DFT results

Tl<sub>3</sub>WF<sub>7</sub> [#160]
functional: r2SCAN+U
bulk over shear modulus: 3.72
longitudinal sound speed: 2.40 km/s
transverse sound speed: 1.07 km/s
mean sound speed: 1.20 km/s
Debye temperature: 135 K
minimum lattice thermal conductivity: 0.36 W/(m K)

Co12PrB6 [R-3m]
functional: r2SCAN
volume: 9.9 Å³/atom

Mn<sub>5</sub>Co<sub>6</sub>Ga [#65]
functional: r2SCAN
resistivity times mean free path along worst axis: 19.4 ×10⁻¹⁶ Ω m²
spin polarisation of current: 97 %

ZrS [#194]
functional: r2SCAN
formation energy: -1.75 eV/atom